Computed values

At the DD-PBE0 on HSE06 geometries level, the (Mg_{B}–H_{i}) defect complex in h-boron nitride (q=+1, S=1/2, approx. C1, expt. lattice) shows a spin population summed over all B atoms of 0.02 electrons, a spin population summed over all H atoms of 0.01 electrons, a spin population summed over all Mg atoms of 0.00 electrons and a spin population summed over all N atoms of 0.97 electrons.